reduced-density amorphous InGaZnO4 (ρ = 5.53 g cm⁻³), O atom (bonded to 1 In, 1 Ga and 1 Zn; to 1 In, 1 Ga and 2 Zn without the defect; 1.64 Å from the defect) at interstitial H (charge +1; as a hydroxyl; nearest metals Ga at 2.5 Å, In at 2.7 Å, In at 2.7 Å, In at 2.8 Å and Zn at 3.1 Å) by HSE06 on r2SCAN geometries (remark: such values missed their lab check; a learned potential made the glass; the sign means little, as η is near 1) -> C_Q(¹⁷O) -4.25 MHz